Calculated properties

[DFT (r2SCAN)] low-density a-InGaZnO₄ (5.53 g/cm³) with interstitial O, at a site where it rests at charge 0 as a peroxide ion, with O bonded to Zn at 1.89 Å, In at 2.10 Å, and O bonded to Ga at 1.88 Å, Zn at 2.13 Å (remark: a learned potential made the glass; not checked against measurements, and a related check on crystals missed; the RPA puts such levels lower in energy; one site in one model; includes a lasting rearrangement of the glass): transition level (2−/0) below Ec = 0.72 eV